At the r2SCAN+rVV10 level, a two-dimensional crystal of Mo$_{4}$S$_{3}$Te$_{5}$ (Pm) (2-layer stack) shows an electronic density of states near the Fermi level (within about 0.2 eV) of 0.268 states/eV per atom.
At the PBEsol level, a neutral Co vacancy (site 3 of 4) in TiTa2NbCo8 (P3m1) (36-atom cell) shows an electronic density of states near the Fermi level (within about 0.4 eV) of 1.399 states/eV per atom, a spin polarisation near the Fermi level of -5.68 % and a maximum atom-resolved spin moment of 0.840 Bohr magnetons.
According to PET-MAD-S 1.6 (machine-learned potential), a neutral vacancy on the Ge sublattice (next to 1 C) in Ge$_{3}$C (P6$_{3}$mc) (32-atom simulation cell, Ge-rich chemical potentials) has a ΔE$_{f}$ of 0.8 eV.
According to LDA, a two-dimensional crystal of silicon ditelluride (SiTe$_{2}$) (P$\bar{3}$m1) (3-layer stack) has a WF of 5.0 eV.
At the PBE level, Si$_{2}$GeO$_{6}$ (C2) shows an average bond length from Si to its 4 closest atoms of 1.633 Å and an average bond length from Ge to its 4 closest atoms of 1.753 Å.
At the PET-OMat-S (machine-learned potential) level, the (010) surface of InSe (Pnnm) (5.5 Å film) shows a specific surface energy of 0.5 J/m2.
According to HSE06@PBE, a two-dimensional crystal of yttrium oxyiodide (YOI) (P4/nmm) (3-layer stack) has a calculated band gap E$_{g}$ of 4.6 eV.
At the PBE+D3(BJ) level, a neutral vacancy on the S sublattice in PtSSe (P2$_{1}$/m) (24 atoms per supercell) shows an average outward breathing displacement of the defect's nearest neighbours of -0.008 Å and a maximum atomic displacement in the host lattice of 0.082 Å.